Computed values

Compound	System	Theory	Remark	C_Q(¹⁷O) [MHz]
amorphous In-Ga-Zn oxide (In:Ga:Zn = 1:3:6)	O atom (bonded to 3 Zn; 2.68 Å from the defect) at an O vacancy (charge +2; the missing O was bonded to 1 Ga and 3 Zn; nearest metals Zn at 2.2 Å, Ga at 2.5 Å, Zn at 2.6 Å, Zn at 2.7 Å and Zn at 3.4 Å)	LAK on r2SCAN geometries	such values missed their lab check; a learned potential made the glass	3.88
amorphous InGaZnO4 of low density (4.75 g/cm³)	O atom (bonded to 2 In, 1 Ga and 1 Zn; 3.09 Å from the defect) at an O vacancy (charge 0; the missing O was bonded to 1 In and 3 Zn; nearest metals Zn at 1.6 Å, In at 1.6 Å, Zn at 2.3 Å, Zn at 3.0 Å and Zn at 3.1 Å)	HSE06 on r2SCAN geometries	such values missed their lab check; a learned potential made the glass; includes a lasting rearrangement of the glass	-3.06